DFT results

r²SCAN run on Al3PSe3 (Cc) finished: magnetic moment per atom = 0.00 μ_B/atom